crystal; space group; case; functional; hole effective mass (harmonic mean over directions) [m_0]; strain energy [meV per atom]; average in-plane normal stress (+ tensile, − compressive) [GPa]
LaClAt2; R3m; +3% biaxial strain in the (0001) plane; r²SCAN+D3(BJ); 0.533; 15.95; 2.096
scheelite LuNbO4; I41/a; +0.8% biaxial strain in the (001) plane; GGA-PBEsol; 1.973; 1.486; 2.803